Computed values

Within DFT (r2SCAN), Ni substituting on the Cu site at the (211) twin interface in the θ phase CuAl2 (solute on the roomiest Cu site, 0.74 nm² of boundary per solute atom) (remark: not checked against measurements) is found to have an impurity segregation energy with respect to a substitutional lattice site in bulk CuAl2 (negative if bound) of -0.01 eV.
substitutional Mn on the Cu site at the coincidence-site interface of Al-terminated θ-CuAl2(001) and N-terminated WC-structured TaN(0001) (substituting on the most compressed Cu site, one solute atom per 1.08 nm², matched at 3:15 surface cells, rotated by 15°, TaN strained by 0.1% and -3.7%) was studied in DFT (r2SCAN) (remark: not checked against measurements; an idealized interface, with no sites tried inside the TaN), where its impurity segregation energy with respect to a substitutional lattice site in bulk CuAl2 (negative if bound) equals 0.25 eV.